Crystal  System  Theory  Remark  Result
amorphous Ga2O3  O atom (neighbours Ga at 1.85 Å (which has 5 O), Ga at 1.89 Å (4 O), Ga at 1.90 Å (5 O); 2.39 Å from the defect) at an O vacancy (charge +2; the missing O was bonded to 4 Ga; nearest metals Ga at 2.0 Å, Ga at 2.1 Å, Ga at 2.5 Å, Ga at 2.7 Å and Ga at 3.1 Å), 1 eV broadening, energy scale calibrated to ZnO's measured peak  LAK with a full core hole on r²SCAN geometries  such values missed their lab check; a learned potential made the glass  photon energy at which the O K-edge absorption cross section first reaches 0.25 Mb 533.20 eV; O K-edge XAS centroid (528–548 eV) 538.93 eV; energy of the 1st of 3 peaks in the oxygen K-edge X-ray absorption spectrum 534.8 eV; E_peak (O K-edge XAS, 2nd of 3 peaks) 537.8 eV; oxygen K-edge NEXAFS peak position (3rd peak out of 3) 546.1 eV
amorphous In-Zn-O with In:Zn = 5:1  mean spectrum of 8 random O atoms, quenched sample no. 6, free of defects, convolved with a 1 eV broadening function, energies calibrated on the observed peak of ZnO  r²SCAN with a full core hole  such values missed their lab check; a learned potential made the glass  photon energy at which the O K-edge absorption cross section first reaches 0.25 Mb 531.51 eV; O K-edge XAS centroid (528–548 eV) 538.21 eV; energy of the 1st of 2 peaks in the oxygen K-edge X-ray absorption spectrum 533.3 eV; E_peak (O K-edge XAS, 2nd of 2 peaks) 538.2 eV
glassy InGaZnO4  O atom (neighbours Ga at 1.84 Å (which has 4 O), Zn at 2.02 Å (4 O), In at 2.11 Å (5 O); 3.22 Å from the defect) at an O vacancy (charge +2; the missing O was bonded to 4 Zn; nearest metals Zn at 2.3 Å, Zn at 2.4 Å, Zn at 2.4 Å, Zn at 3.3 Å and Zn at 3.4 Å), spectral broadening 1 eV, measured ZnO peak used as the energy calibration standard  LAK with a full core hole on r²SCAN geometries  such values missed their lab check; a learned potential made the glass  photon energy at which the O K-edge absorption cross section first reaches 0.25 Mb 531.64 eV; O K-edge XAS centroid (528–548 eV) 538.69 eV; energy of the 1st of 3 peaks in the oxygen K-edge X-ray absorption spectrum 533.8 eV; E_peak (O K-edge XAS, 2nd of 3 peaks) 539.3 eV; oxygen K-edge NEXAFS peak position (3rd peak out of 3) 544.1 eV
amorphous In-Ga-Zn-O (In:Ga:Zn = 3:1:2)  O atom (of a hydroxyl; neighbours In at 2.12 Å (which has 5 O), In at 2.14 Å (5 O); H at 0.981 Å; 0.98 Å from the defect) at interstitial H (charge +1; as a hydroxyl; nearest metals In at 2.6 Å, In at 2.7 Å, In at 2.7 Å, Zn at 2.9 Å and Ga at 3.0 Å), spectral broadening 1 eV, measured ZnO peak used as the energy calibration standard  r²SCAN with half a core hole  such values missed their lab check; a learned potential made the glass; the structure isn't a minimum in HSE06  photon energy at which the O K-edge absorption cross section first reaches 0.25 Mb 533.16 eV; O K-edge XAS centroid (528–548 eV) 539.90 eV; energy of the 1st of 3 peaks in the oxygen K-edge X-ray absorption spectrum 534.7 eV; E_peak (O K-edge XAS, 2nd of 3 peaks) 539.1 eV; oxygen K-edge NEXAFS peak position (3rd peak out of 3) 547.3 eV
amorphous In-Ga-Zn-O (In:Ga:Zn = 3:1:1)  O atom (neighbours Ga at 1.88 Å (which has 4 O), Zn at 2.14 Å (4 O), In at 2.14 Å (5 O), In at 2.18 Å (6 O); 2.6 Å from the defect) at an O vacancy (charge 0; the missing O was bonded to 2 In and 2 Zn; nearest metals Zn at 1.4 Å, Zn at 1.5 Å, In at 2.4 Å, In at 2.6 Å and Zn at 3.6 Å), spectral broadening 1 eV, measured ZnO peak used as the energy calibration standard  r²SCAN with half a core hole  such values missed their lab check; a learned potential made the glass  photon energy at which the O K-edge absorption cross section first reaches 0.25 Mb 531.97 eV; O K-edge XAS centroid (528–548 eV) 538.56 eV; energy of the 1st of 2 peaks in the oxygen K-edge X-ray absorption spectrum 535.2 eV; E_peak (O K-edge XAS, 2nd of 2 peaks) 538.3 eV
amorphous In-Ga-Zn-O (In:Ga:Zn = 2:3:1)  O atom (neighbours Ga at 1.86 Å (which has 4 O), In at 2.12 Å (6 O), In at 2.30 Å (6 O), Zn at 2.39 Å (5 O)), quenched sample no. 4, free of defects, convolved with a 1 eV broadening function, energies calibrated on the observed peak of ZnO  LAK with a full core hole on r²SCAN geometries  such values missed their lab check; a learned potential made the glass  photon energy at which the O K-edge absorption cross section first reaches 0.25 Mb 531.98 eV; O K-edge XAS centroid (528–548 eV) 538.32 eV; energy of the 1st of 4 peaks in the oxygen K-edge X-ray absorption spectrum 533.3 eV; E_peak (O K-edge XAS, 2nd of 4 peaks) 535.4 eV; oxygen K-edge NEXAFS peak position (3rd peak out of 4) 538.0 eV; X-ray absorption peak energy E_p (O K edge, 4th of 4 peaks) 543.8 eV
amorphous In-Ga-O with In:Ga = 2:1  O atom (of a hydroxyl; neighbours Ga at 1.91 Å (which has 4 O), Ga at 1.95 Å (5 O); H at 1.016 Å; 1.02 Å from the defect) at interstitial H (charge +1; as a hydroxyl; nearest metals Ga at 2.3 Å, Ga at 2.5 Å, In at 2.7 Å, In at 3.1 Å and In at 3.3 Å), spectral broadening 1 eV, measured ZnO peak used as the energy calibration standard  r²SCAN with half a core hole  such values missed their lab check; a learned potential made the glass; includes a lasting rearrangement of the glass  photon energy at which the O K-edge absorption cross section first reaches 0.25 Mb 533.78 eV; O K-edge XAS centroid (528–548 eV) 540.75 eV; energy of the 1st of 2 peaks in the oxygen K-edge X-ray absorption spectrum 536.0 eV; E_peak (O K-edge XAS, 2nd of 2 peaks) 541.1 eV
amorphous Ga-Zn oxide (Ga:Zn = 1:5)  O atom (of a hydroxyl; neighbours Zn at 2.06 Å (which has 4 O), Zn at 2.14 Å (5 O), Ga at 2.15 Å (5 O); H at 0.970 Å; 0.97 Å from the defect) at interstitial H (charge +1; as a hydroxyl; nearest metals Zn at 2.5 Å, Zn at 2.5 Å, Ga at 2.7 Å, Zn at 2.9 Å and Zn at 3.3 Å), 1 eV broadening, energy scale calibrated to ZnO's measured peak  r²SCAN with a full core hole  such values missed their lab check; a learned potential made the glass  photon energy at which the O K-edge absorption cross section first reaches 0.25 Mb 533.11 eV; O K-edge XAS centroid (528–548 eV) 539.10 eV; energy of the 1st of 2 peaks in the oxygen K-edge X-ray absorption spectrum 535.6 eV; E_peak (O K-edge XAS, 2nd of 2 peaks) 540.6 eV